Calculated properties

formula & symmetry & system & functional & result \\
\hline
ZrMoSe₂Te₂ & P3m1 & antimony replacing selenium (Sb_Se) (next to 3 Zr), 25% Sb doping & MS2 & average DOS within approximately ±0.4 eV of the Fermi level 0.436 states/eV per atom \\
GeSi2C2Sn & P3m1 & neutral Si-on-Ge antisite (site 2 of 2), 36-atom cell & DFT (r2SCAN) & average DOS within approximately ±0.4 eV of the Fermi level 0.087 states/eV per atom \\
TiVO₄ & Pnc2 & - & WC & average DOS within approximately ±0.4 eV of the Fermi level 0.411 states/eV per atom; spin polarisation near the Fermi level 96.25 %; max. atomic spin moment ms 0.938 μB \\
Si₂CGe & P3m1 & - & DFT-LDA & average DOS within approximately ±0.4 eV of the Fermi level 0.157 states/eV per atom \\
MoAl₅ & P6₃22 & zinc replacing aluminum (Zn_Al) (site 1 of 3), on 1 of 30 sublattice sites & DFT-LDA & average DOS within approximately ±0.4 eV of the Fermi level 0.202 states/eV per atom \\
NiAs-type SnCu & P6₃/mmc & - & DFT (PBE) & average DOS within approximately ±0.4 eV of the Fermi level 0.315 states/eV per atom \\
Ag & Fm-3m & - & r2SCAN+rVV10 & average DOS within approximately ±0.4 eV of the Fermi level 0.279 states/eV per atom \\
AuCuSn₂ & R3 & - & SCAN & average DOS within approximately ±0.4 eV of the Fermi level 0.337 states/eV per atom \\